DFT results

SrLaYO4 [Pnma] | r²SCAN | net magnetic moment μ 0.00 μB per atom
As4Sn4Sr3 [No. 12] | r²SCAN+rVV10 | net magnetic moment μ 0.00 μB per atom
Sr3NiNb2O9 [P-3c1] | r²SCAN | net magnetic moment μ 0.00 μB per atom
Ni2OsTa [No. 123] | r²SCAN (remark: the magnetic order is undecided) | net magnetic moment μ 0.11 μB per atom
ordered Mg0.5Zn0.5O [No. 8] | r²SCAN | net magnetic moment μ 0.00 μB per atom
Co3Ir [No. 166] | r²SCAN | net magnetic moment μ 0.00 μB per atom
La5O12Y3 [No. 6] | HSE | net magnetic moment μ 0.00 μB per atom
Ag3NbSe4 [No. 215] | r²SCAN | net magnetic moment μ 0.00 μB per atom
K2PaSbO6 [Fm-3m] | r²SCAN | net magnetic moment μ 0.00 μB per atom
Bi3GdO6 [No. 15] | r²SCAN | net magnetic moment μ 0.00 μB per atom
Bi2Mg4Al8Te13 [I-4] | r²SCAN+rVV10 | net magnetic moment μ 0.00 μB per atom
Ba5Nb2O10 [No. 36] | r²SCAN | net magnetic moment μ 0.00 μB per atom
AlGe2Pt4Si [No. 4] | r²SCAN | net magnetic moment μ 0.00 μB per atom
Rb5Gd2Sc3O10 [Cmcm] | r²SCAN+rVV10 | net magnetic moment μ 0.00 μB per atom
BiCu4K2O8 [No. 13] | r²SCAN (remark: the magnetic order is undecided) | net magnetic moment μ 0.07 μB per atom
MgGa2Se4 [P-3m1] | r²SCAN+rVV10 | net magnetic moment μ 0.00 μB per atom